Simulation summary

Al₂CuPt₂CoTi₂ in P-4m2, [001]–[100] shear strain: +4.5% by DFT-PBEsol (remark: not the ground state) → net spin moment 0.2 Bohr magnetons per atom
Bi₂Zr₃YLa₄Sb₂ in C2 by DFT-PBEsol → DOS near EF (about ±0.4 eV) 1.219 states/eV per atom